DFT results

1. near-interface V_Ge at SiO2/relaxed Si0.25Ge0.75(001), 9.0 Å into Si0.25Ge0.75 from interface no. 2, site having 3 Ge and 1 Si atoms as bonding partners: HISS (remark: one site in one model; shallow levels aren't counted; a nearby site is lower; a lower state of another sort isn't counted) thermodynamically stable charge state for EF at the Si0.25Ge0.75 valence band maximum 1 e, charge state with the lowest formation energy for EF at the CBM of Si0.25Ge0.75 -3 e